First-principles data

We ran r2SCAN+U+rVV10 on trigonal Li7CdMn6S7Br7 (space group P3, no. 143) and found that its calculated band gap E_g is 3.24 eV.
We ran r2SCAN+rVV10 on bismuthinite (Bi2S3) (space group Pnma, no. 62) (treated as non-magnetic) and found that its calculated band gap E_g is 1.62 eV. Experimentally, Bi2S3 (orthorhombic, Pnma) has a band gap of 1.25 eV.
When cubic Fe2AlS4 (space group Fd-3m, no. 227) is calculated with r2SCAN, the calculated band gap E_g is 0.00 eV.
We ran r2SCAN on hexagonal TiNbN2 (space group P63/mmc, no. 194) and found that its calculated band gap E_g is 0.00 eV.
We ran r2SCAN+rVV10 on rhombohedral Cs2SrCdI6 (space group R3, no. 146) and found that its calculated band gap E_g is 3.03 eV.
When rhombohedral InGa2AlO6 (space group R3, no. 146) is calculated with r2SCAN, the calculated band gap E_g is 3.46 eV.
When cubic Cu3Nb2Tc2O12 (space group Pn-3, no. 201) is calculated with r2SCAN+U, the calculated band gap E_g is 0.95 eV.
We ran HSE06 on orthorhombic MgBe3O4 (space group Cmc21, no. 36) and found that its calculated band gap E_g is 6.40 eV.